We ran DFT-PBEsol on the (010) surface of TaRu₆Ga₅ (Cmmm) (d_slab = 19.2 Å) and found that its γ_surf is 2.05 J m-2.
We ran DFT-HSE06 on InGa₄AlN₃As₃ (P3) and found that its mean density of states in a window of roughly ±0.4 eV centred on EF is 0.081 states/eV per atom.
We ran optB88-vdW on ZrCu₃ (P6₃/mmc) (remark: doubtful: it includes the strain energy of another functional's geometry) and found that its enthalpy of formation is -0.08 eV/atom.
When the (110) surface of V₃Ni₂ (I4/mmm) (d_slab = 7.0 Å) is calculated with BLYP, the computed band gap is 0.00 eV.
When a neutral Ga vacancy (site 3 of 5) in Ga7AlP8 (Pm) (32-atom cell) is calculated with DFT-HSE06, the computed maximum bandgap in the neighbourhood of the Fermi energy is 1.315 eV, the cell spin magnetic moment is 3 Bohr magnetons and the max. atomic spin moment ms is 0.391 Bohr magnetons.
When the (11-20) surface of ScInSe2 (R-3m) (5.8 Å film) is calculated with DFT-HSE06, the γ_surf is 0.62 J m-2.
When a 2D sheet of PbZnSeTe is calculated with HISS (remark: doubtful), the conduction band minimum below the vacuum level is 4.18 eV.
We ran r2SCAN+rVV10 on vanadium(IV) sulfide (VS₂) (R3m) and found that its mean density of states in a window of roughly ±0.4 eV centred on EF is 0.289 states/eV per atom, its spin polarization ratio near the Fermi energy is -59.35 % and its max. atomic spin moment ms is 0.945 Bohr magnetons.
We ran optB88-vdW on a neutral Bi-site vacancy (next to 2 Bi, 1 Sb and 3 Sn) in Sn₃SbBi₃ (P1̄) (28 atoms per supercell, pure elements as reference) (remark: doubtful: it includes the strain energy of another functional's geometry) and found that its E_f is -0.11 eV.
When the (001) surface of Hf₂CoNi₆ (C2/m) (d_slab = 17.8 Å) is calculated with DFT-HSE06 (remark: doubtful: it includes the strain energy of another functional's geometry), the γ_surf is 2.36 J m-2.
We ran DFT-r2SCAN on Fe₉CoPt₂ (P4/mmm) and found that its mean density of states in a window of roughly ±0.4 eV centred on EF is 0.536 states/eV per atom, its spin polarization ratio near the Fermi energy is -52.25 % and its max. atomic spin moment ms is 3.118 Bohr magnetons.
We ran DFT-PBEsol on a neutral H interstitial defect in Al₅As₃Se₃ (Pm) (33 atoms per supercell, pure elements as reference) and found that its E_f is 0.96 eV.
When Hf₂Ni₁₂P₇ (P6̄) is calculated with AM05, the mean density of states in a window of roughly ±0.4 eV centred on EF is 0.485 states/eV per atom.
We ran DFT-r2SCAN on the (110) surface of Hf₂Pt₂AlSb (I4̄2d) (d_slab = 4.4 Å) and found that its average distance from each atom to its closest neighbor is 2.579 Å, its slab thickness between the outermost nuclei is 2.781 Å and its min. internuclear distance is 2.495 Å.
We ran DFT-PBEsol on the (101̄0) surface of CoPdSn₂ (P3̄m1) (d_slab = 6.8 Å) and found that its γ_surf is 1.25 J m-2.
We ran optB88-vdW on Co incorporated on the Ru sublattice in LiLa₂RuO₆ (C2/m) (substitution level 1/4) (remark: not the ground state) and found that its cell spin magnetic moment is 9.007 Bohr magnetons and its max. atomic spin moment ms is 1.562 Bohr magnetons.
When the (001) surface of rock-salt scandium monoarsenide (Fm3̄m) (d_slab = 10.8 Å) is calculated with DFT-r2SCAN, the mean density of states in a window of roughly ±0.2 eV centred on EF is 0.079 states/eV per atom.
When BaGeP₂ (I4̄2d) is calculated with DFT-r2SCAN, the compression modulus is 52 GPa.
We ran HSE12s+SOC on La2Al4SnSi3 (Amm2) and found that its computed band gap is 0.00 eV.
We ran DFT-PBEsol on In substituting for Ga (site 4 of 6) in Ga2PSb (P1) (1 in 12) and found that its energy of substitution is 0.36 eV.
We ran EV93 on MoIr₃ (P6₃/mmc) and found that its mean density of states in a window of roughly ±0.4 eV centred on EF is 0.646 states/eV per atom.
When the (112̄0) surface of Pt₃Ag (R3̄m) (d_slab = 4.1 Å) is calculated with DFT-HSE06, the WF is 4.92 eV.
When Cd₂Zn₄STe₄Se (Cm) is calculated with DFT-HSE06, the excess enthalpy over a mechanical mixture of Cm Cd₂Zn₄STe₅ and Cm Cd₂Zn₄SSe₅ is 14.16 meV atom⁻¹.
We ran AM05 on Zr₂CoNiGe₂ (P4̄m2) and found that its mean density of states in a window of roughly ±0.4 eV centred on EF is 0.725 states/eV per atom, its spin polarization ratio near the Fermi energy is -2.55 % and its max. atomic spin moment ms is 0.301 Bohr magnetons.